First-principles data

Calculations on an isolated pair of neutral He and As atoms (lowest electronic state found, classical scattering by the repulsive part of the potential, by centre-of-mass energy) with scalar-relativistic CCSD(T) (remark: not checked against measurements) yield a momentum-transfer cross section (at 100 eV) of 1.37 Å², a momentum-transfer cross section (at 300 eV) of 0.660 Å², a momentum-transfer cross section (at 1000 eV) of 0.246 Å² and a momentum-transfer cross section (at 3000 eV) of 0.0892 Å².